{"formula": "Cr atom inserted into amorphous InGaZnO4", "case": "Fermi level at mid-gap", "xc": "PBEsol on r2SCAN geometries", "remark": "not checked against measurements; a learned potential made the glass; an electronic state is unsure", "stable charge state q [e]": 4}
{"formula": "amorphous In-Ga-Zn oxide (In:Ga:Zn = 10:1:1)", "case": "In atom (with a share of the trapped electrons; neighbours O at 2.16, 2.18 and 2.19 Å; nearest metal In at 3.20 Å; 1.82 Å from the defect) at an O vacancy (charge 0; the missing O was bonded to 4 In; nearest metals In at 1.8 Å, In at 2.0 Å, In at 2.4 Å, In at 2.7 Å and In at 3.9 Å)", "xc": "LAK ΔSCF on r2SCAN geometries", "remark": "not checked against measurements; a learned potential made the glass", "In 3d binding energy relative to the average for indium in the defect-free film [eV]": -0.28}
{"formula": "alpha-quartz GeO2", "sg": "P3121", "case": "Al-for-Ge substitution, net spin 2 μB at charge +1 and 1 μB at charge 0, in a metastable form at charge +1", "xc": "HSE06", "ΔQ (+1/0) [amu^½ Å]": 3.76, "ΔR_max between charge states +1 and 0 [angstrom]": 0.27}
{"formula": "α-quartz SiO2", "sg": "P3221", "case": "Ga on Si's site next to P on Si's site, charge +1, spin 1/2, about C1 symmetry, nucleus: O with 1 Si at 1.69 Å and 1 Ga at 1.92 Å, with the most spin", "xc": "r2SCAN on HSE06 geometries", "remark": "HSE06, which gave the structure, may spread the hole too far; in a test radical the isotropic part was over 25% off the all-electron value", "¹⁷O hyperfine coupling (A_xx + A_yy + A_zz)/3 [MHz]": -79.5, "anisotropic part b of the ¹⁷O hyperfine interaction (A∥ = a_iso + 2b) [MHz]": -102}
{"formula": "HfO2(-111) (monoclinic, hydroxylated, 2.3 terminal OH nm⁻² + 2.3 bridging OH nm⁻²)", "case": "Zr atom (in C7H12NOZr; bonded to O, N and 5 C, and to 2 O of the surface) of the adsorbed product of the step O-Zr(C5H5)(NMe2)2* + H2O → O-Zr(C5H5)(NMe2)(OH)* + HNMe2 (earlier: ZrCp(NMe2)3 binds at O-H and loses NMe2 as HNMe2), coverage 0.76 per nm²", "xc": "r2SCAN ΔSCF on r2SCAN+rVV10 geometries", "remark": "not checked against measurements; the product may have lower forms; less sure for a transition metal in a compound", "ΔE_B(Zr 3d5/2) referenced to Zr bonded to 3 N and 5 C in gas-phase CpZr(NMe2)3 [eV]": 0.88, "initial-state part of the Zr 3d5/2 shift (relative to Zr bonded to 3 N and 5 C in gaseous ZrCp(NMe2)3) [eV]": 1.64, "final-state (screening) part of the Zr 3d5/2 shift (relative to Zr bonded to 3 N and 5 C in gaseous ZrCp(NMe2)3) [eV]": -0.76}
{"formula": "GaN", "case": "defect pair of a Mn-for-Ga substitution and a N vacancy, charge +3, spin 2, about Cs symmetry, nucleus: Ga with 4 N at 1.92 to 1.98 Å, 2.97 Å from the atom with the most spin, mean of 2 alike", "xc": "HSE06", "remark": "the isotropic part lacks core polarization", "Fermi contact term for ⁶⁹Ga [MHz]": 11.4, "⁶⁹Ga anisotropic hyperfine parameter b (A∥ = a + 2b) [MHz]": 1.22}
{"formula": "orthorhombic (Pca2_1) ZrO2(001) ferroelectric capacitor with Ti-terminated TiN(111) electrodes at zero bias", "case": "8 cation planes thick, rock-salt TiN strained to fit the film, abrupt single-domain model, polarization counted from cubic fluorite, with 1/2 O added and 1/2 H added for each outermost cation at its top interface, polarized toward the top interface", "xc": "r2SCAN+rVV10", "remark": "the same calculation in HSE06 missed its lab check", "Φ_n (P pointing away from the interface) [eV]": 0.87, "electron injection barrier at the electrode to which the polarization points [eV]": 0.68, "Schottky barrier for holes Φ_Bp (P away from the contact) [eV]": 3.58, "hole barrier height for polarization directed toward the interface [eV]": 3.77}
{"formula": "amorphous oxide of Ga and Zn in the atomic ratio 1:5", "case": "O atom (neighbours Ga at 1.88 Å (which has 4 O), Zn at 1.97 Å (4 O), Zn at 2.01 Å (3 O), Zn at 2.03 Å (4 O); 3.19 Å from the defect) at an O vacancy (charge +2; the missing O was bonded to 2 Ga and 1 Zn; nearest metals Zn at 2.3 Å, Ga at 2.9 Å, Ga at 2.9 Å, Zn at 3.0 Å and Zn at 3.2 Å)", "xc": "r²SCAN", "remark": "such values missed their lab check; a learned potential made the glass; includes a lasting rearrangement of the glass", "¹⁷O quadrupole coupling C_Q (eQV_zz/h) [MHz]": 1.49, "asymmetry parameter of the nuclear quadrupole interaction": 0.44}